First-principles data

| Formula | Symmetry | Method | Result |
|---|---|---|---|
| In2CuAgTe4 | No. 121 | r²SCAN+rVV10 shifted to the HSE06 gap | refractive index at 589 nm (E ⊥ c) 3.35; index of refraction for c-polarized light (589 nm) 3.87 |
| Ca2Fe(BO3)2 | P-1 | r²SCAN+U shifted to the HSE06 gap | n (λ = 589 nm, E at 35° to c) 1.78; RI at 589 nm (vibration direction 46° from b) 1.83; RI at 589 nm (vibration direction 24° from a) 1.85 |
| ZnLiKP2O7 | No. 26 | r²SCAN shifted to the HSE06 gap | refractive index along the a axis at 589 nm 1.56; refractive index n along [010] at λ = 589 nm 1.57; index of refraction for c-polarized light (589 nm) 1.56 |
| CrCo3La4O12 | No. 2 | r²SCAN+U shifted to the HSE06 gap | n (λ = 589 nm, E at 22° to c) 2.46; RI at 589 nm (vibration direction 22° from a) 2.47; refractive index at 589 nm nearly normal to the ac plane 2.50 |
| C14H16S4 | P-1 | r²SCAN+rVV10 shifted to the HSE06 gap | RI at 589 nm (vibration direction 37° from a) 1.77; refractive index n along [010] at λ = 589 nm 1.98; n (λ = 589 nm, E at 33° to c) 2.16 |
| K2IrNH3Cl5 | No. 62 | r²SCAN shifted to the HSE06 gap | refractive index along the a axis at 589 nm 1.76; refractive index n along [010] at λ = 589 nm 1.79; index of refraction for c-polarized light (589 nm) 1.77 |
| C11H15BF2 | No. 2 | r²SCAN+rVV10 shifted to the HSE06 gap | RI at 589 nm (vibration direction 50° from a) 1.55; RI at 589 nm (vibration direction 8° from b) 1.84; RI at 589 nm (vibration direction 44° from a) 1.85 |
| Ba3MnTa4O15 | P4/mbm | r²SCAN+U shifted to the HSE06 gap | refractive index at 589 nm (E ⊥ c) 2.24; index of refraction for c-polarized light (589 nm) 2.39 |
| MnGdCl6 | No. 5 | r²SCAN+U+rVV10 shifted to the HSE06 gap | n (λ = 589 nm, E at 45° to c) 1.87; refractive index n along [010] at λ = 589 nm 1.90; RI at 589 nm (vibration direction 26° from a) 2.18 |
| BaSe2O5 | C2/c | r²SCAN+rVV10 shifted to the HSE06 gap | n (λ = 589 nm, E at 27° to c) 1.91; refractive index n along [010] at λ = 589 nm 1.93; RI at 589 nm (vibration direction 12° from a) 2.09 |
| CsN3O4 (cesium dinitramide) | No. 29 | r²SCAN shifted to the HSE06 gap | refractive index along the a axis at 589 nm 1.73; refractive index n along [010] at λ = 589 nm 1.64; index of refraction for c-polarized light (589 nm) 1.75 |
| CaMnOS | Pnma | r²SCAN shifted to the HSE06 gap | refractive index along the a axis at 589 nm 2.16; refractive index n along [010] at λ = 589 nm 2.30; index of refraction for c-polarized light (589 nm) 2.18 |
| RbInPo2 | I4/mcm | r²SCAN shifted to the HSE06 gap + SOC | refractive index at 589 nm (E ⊥ c) 2.96; index of refraction for c-polarized light (589 nm) 3.76 |
| alpha-VTeO4 | P21/c | r²SCAN+U+rVV10 shifted to the HSE06 gap | refractive index n along [010] at λ = 589 nm 2.17; n (λ = 589 nm, E at 33° to c) 2.17; RI at 589 nm (vibration direction 32° from a) 2.26 |
| Mn2PbRb3Br9 | No. 164 | r²SCAN+U+rVV10 shifted to the HSE06 gap | refractive index at 589 nm (E ⊥ c) 1.97; index of refraction for c-polarized light (589 nm) 1.98 |
| Tl3CuMn2Cl8 | P-3m1 | r²SCAN+U+rVV10 shifted to the HSE06 gap | refractive index at 589 nm (E ⊥ c) 1.92; index of refraction for c-polarized light (589 nm) 2.02 |
| CsKPtH2 | R3m | r²SCAN+rVV10 shifted to the HSE06 gap | refractive index at 589 nm (E ⊥ c) 2.07; index of refraction for c-polarized light (589 nm) 1.90 |
| V2NaK3O7 | No. 12 | r²SCAN shifted to the HSE06 gap | n (λ = 589 nm, E at 35° to c) 1.74; refractive index n along [010] at λ = 589 nm 1.84; RI at 589 nm (vibration direction 24° from a) 1.86 |
| Ag2Gd2TeSe3 | No. 8 | r²SCAN+rVV10 shifted to the HSE06 gap | RI at 589 nm (vibration direction 7° from b) 3.36; RI at 589 nm (vibration direction 27° from a) 3.42; n (λ = 589 nm, E at 28° to c) 3.47 |
| Sn2CaCs2S4 | No. 12 | r²SCAN+rVV10 shifted to the HSE06 gap | RI at 589 nm (vibration direction 31° from a) 2.53; n (λ = 589 nm, E at 56° to c) 2.72; refractive index n along [010] at λ = 589 nm 2.73 |
| FrAgN2O6 | No. 12 | r²SCAN shifted to the HSE06 gap | refractive index n along [010] at λ = 589 nm 1.64; refractive index at 589 nm normal to the ab plane 1.66; refractive index along the a axis at 589 nm 1.79 |
| RaLaCuO5B | No. 100 | r²SCAN shifted to the HSE06 gap | refractive index at 589 nm (E ⊥ c) 2.29; index of refraction for c-polarized light (589 nm) 1.90 |
| MgCeTl2Se4 | No. 10 | r²SCAN+rVV10 shifted to the HSE06 gap | RI at 589 nm (vibration direction 49° from a) 3.31; refractive index n along [010] at λ = 589 nm 3.40; n (λ = 589 nm, E at 31° to c) 3.78 |
| Fe2Si2O7 | No. 14 | r²SCAN+U shifted to the HSE06 gap | refractive index n along [010] at λ = 589 nm 1.69; index of refraction for c-polarized light (589 nm) 1.70; refractive index along a* (λ = 589 nm) 1.73 |